single Sc dopant replacing a host atom 4.4 Å under the W(110) surface | rev-vdW-DF2 (remark: this method missed its lab check on pure metals) | substitution energy (Sc taken from solid Sc, W returned to solid W): -0.02 eV
amorphous InGaZnO4 surface carrying 6.9 × 10¹⁴ OH/cm², loss peak (mostly the antisymmetric C-H stretch of CH3 bonded to Sn) in the infrared difference spectrum (after less before, reacting groups only, field normal to the surface, 20 cm-1 line width) of the step O-SnMe3* + H2O → O-SnMe2(OH)* + CH4 (earlier: SnMe4 binds at O-H and loses Me as CH4), A_cell = 1.2 nm² | r2SCAN+rVV10 (remark: not checked against measurements; one small patch, and a learned potential made the glass; the product may have lower forms) | infrared intensity lost (per cell, as that of one line of the same height): 5.5 km/mol